Simulation summary

| formula | case | theory | remark | result |
|---|---|---|---|---|
| O vacancy at the 180° domain wall on (010) in polar orthorhombic (Pca2₁) HfO₂ | defect of charge +2 at the 3-coordinated O site (0.25, 0.75, 0.25) in paraelectric parent coordinates, one per 53 Å² of Pbca-like wall, tetragonal pattern inverted, polar layers unshifted, oxygen traversing the cation plane as the wall advances | r²SCAN+rVV10 | not checked against measurements | domain-wall motion barrier without the defect, for the same wall area 0.826 eV |
| InGaZnO₄ in the amorphous state | In atom (bonded to 5 O; 2.65 Å from the defect) at interstitial H (charge +1; as a hydroxyl; nearest metals Ga at 2.5 Å, Ga at 2.6 Å, In at 2.6 Å, Ga at 2.9 Å and Zn at 3.1 Å) | r2SCAN | such values missed their lab check, which had only other elements; a learned potential made the glass | nuclear quadrupole interaction constant C_Q(¹¹⁵In) 324 MHz; quadrupolar asymmetry 0.70 |
| α-cristobalite SiO2(101) with 4.9 single silanols per nm² | reaction O-TaCl4* + GeH4 → O-TaHCl3* + GeH3Cl (ligand swap with a co-reactant; following O-H* + TaCl5 → O-TaCl4* + HCl; the grafted Ta is bonded to one O and one OH of the surface), 1.63 nm² cell | RPBE//r²SCAN+rVV10 | not checked against measurements | adsorption energy of the reactant before it reacts (negative values mean binding) 0.07 eV; E(separated products) − E(separated reactants) 0.26 eV; E_rxn at the most stable site found (separated products vs. separated reactants) 0.39 eV; energy of the adsorbed products relative to the separated reactants, before desorption 0.68 eV; desorption energy E_des (gaseous product) -0.42 eV |
| zinc-blende Ge₀.₅Si₀.₅ | W-on-Ge substitution (W_Ge), ordered structure, neutral charge state, 2 unpaired electrons, defect concentration 1×10²⁰ cm⁻³ | HSE06 (partly with r²SCAN force constants) + T-matrix and Boltzmann transport | the same calculation in r2SCAN missed its lab check; leaves out scattering by the defect's spin or reorientation; from a small supercell, whose images affect the defect strongly; the real, disordered material conducts heat much less well | κ_L at 200 K 57.8 W/m·K; κ_L at 400 K 34.7 W/m·K; κ_L at 600 K 26.6 W/m·K |